Computed values

Calculations on the boron impurity in an open-volume site of an amorphous Ti$_{0.50}$(Si,Ge)0.50 contact film on Si$_{0.5}$Ge$_{0.5}$ (site 1, empty coordination shell, sample 15) with r2SCAN (VASP, relaxed) yield a bulk-to-site segregation energy of 0.443 eV, a change in electron Schottky barrier height of -0.0977 eV and a dopant-induced volume change ΔV of 10.9 Å^3. Calculations on a-Ti$_{0.50}$Si$_{0.50}$/Si (contact sample 1, dopant: B_Si, plane 5, site 2, NN: 4 Si) with r2SCAN (VASP, relaxed, cutoff ev: 450) yield a bulk-to-site segregation energy of -0.548 eV, a change in electron Schottky barrier height of 0.854 eV and a dopant-induced volume change ΔV of -11.8 Å^3. With r2SCAN (our DFT code, on VASP's structure), we obtain for P-doped a-Ti$_{0.50}$Si$_{0.50}$/Si contact sample 7 (dopant on Si site 3, layer 1, coordination: 4 Ti + 2 Si) a bulk-to-site segregation energy of -1.27 eV and a change in electron Schottky barrier height of -0.0569 eV. Calculations on C for Si in plane 4 (site 2, with 2 Ge and 2 Si as neighbours) at a contact of amorphous Ti0.62(Si,Ge)0.38 on Si0.5Ge0.5, sample 1 with PET-MAD (a learned potential, unrelaxed) yield a bulk-to-site segregation energy of -0.0579 eV. Calculations on a-Co$_{0.50}$Si$_{0.50}$/Si (contact sample 4, dopant: Sb_Si, plane 2, site 1, NN: 4 Si) with r2SCAN (VASP, relaxed, force limit: 0.01) yield a bulk-to-site segregation energy of -0.74 eV, a change in electron Schottky barrier height of -0.343 eV and a dopant-induced volume change ΔV of 7.41 Å^3. With r2SCAN (VASP, relaxed), we obtain for the Se-doped a-Ti$_{0.33}$(Si,Ge)0.67/Si$_{0.5}$Ge$_{0.5}$ contact (sample 1, dopant on Ge site 3 in plane 2, with 1 Ge and 3 Si neighbors) a bulk-to-site segregation energy of -0.73 eV, a change in electron Schottky barrier height of -0.701 eV and a dopant-induced volume change ΔV of 0.364 Å^3. With HSE06 + SOC, we obtain for a-Ni$_{0.50}$Si$_{0.50}$/Si (contact sample 1, dopant: B_Si, plane 3, site 1, NN: 4 Si) a bulk-to-site segregation energy of -0.566 eV and a change in electron Schottky barrier height of 0.467 eV. Calculations on S substituting for Ge on the film side of the interface between Ge and amorphous Ti$_{0.50}$Ge$_{0.50}$ (sample 4, site 3, coordinated by 1 Ti and 4 Ge) with PET-MAD (a learned potential, unrelaxed) yield a bulk-to-site segregation energy of -1.28 eV. Calculations on sample 2 of the Si$_{0.5}$Ge$_{0.5}$/amorphous Ti$_{0.62}$(Si,Ge)0.38 junction with Si replaced by Sb at site 3 of plane 2 (neighbour shell of 1 Ti, 2 Ge and 2 Si) with PET-MAD (a learned potential, unrelaxed) yield a bulk-to-site segregation energy of -0.328 eV. With PET-MAD (a learned potential, unrelaxed), we obtain for Se substituting for Si on the film side of the interface between Si and amorphous Ti$_{0.50}$Si$_{0.50}$ (sample 14, site 11, coordinated by 8 Ti and 1 Si) a bulk-to-site segregation energy of -1.47 eV. With PET-MAD (a learned potential, unrelaxed), we obtain for Sb substituting for Si on the film side of the interface between Si and amorphous Ti$_{0.33}$Si$_{0.67}$ (sample 4, site 4, coordinated by 2 Ti and 3 Si) a bulk-to-site segregation energy of -0.635 eV. With r2SCAN (VASP, relaxed), we obtain for S substituting for Si in plane 1 of the amorphous Ti$_{0.50}$(Si,Ge)0.50 contact interface with Si$_{0.5}$Ge$_{0.5}$ (site 6, 3 Ti and 3 Si neighbors, wide sample 2) a bulk-to-site segregation energy of -2.74 eV, a change in electron Schottky barrier height of -0.0404 eV and a dopant-induced volume change ΔV of 12.6 Å^3. Calculations on wide sample 6 of the Si$_{0.5}$Ge$_{0.5}$/amorphous Ti$_{0.50}$(Si,Ge)0.50 junction with Ge replaced by As at site 6 of atomic plane 1 (neighbour shell of 1 Ti, 1 Ge and 2 Si) with r2SCAN (VASP, relaxed) yield a bulk-to-site segregation energy of -1.45 eV, a change in electron Schottky barrier height of -0.120 eV and a dopant-induced volume change ΔV of 1.60 Å^3. With r2SCAN (VASP, relaxed, spin orbit: False), we obtain for In-doped a-Hf$_{0.50}$Si$_{0.50}$/Si contact sample 4 (dopant on Si site 4, layer 2, coordination: 1 Hf + 4 Si) a bulk-to-site segregation energy of -1.72 eV, a change in electron Schottky barrier height of 0.171 eV and a dopant-induced volume change ΔV of 8.30 Å^3. Calculations on the S_Si defect with 2 Ti and 3 Si in its coordination shell at site 1 in plane 1 of the Si/a-Ti$_{0.50}$Si$_{0.50}$ junction (wide sample 1) with r2SCAN (VASP, unrelaxed) yield a bulk-to-site segregation energy of -2.66 eV and a change in electron Schottky barrier height of -0.0828 eV. Calculations on P for Si in plane 4 (site 2, with 4 Si as neighbours) at a contact of amorphous Co0.50Si0.50 on Si, sample 1 with PET-MAD (a learned potential, unrelaxed) yield a bulk-to-site segregation energy of -0.0784 eV.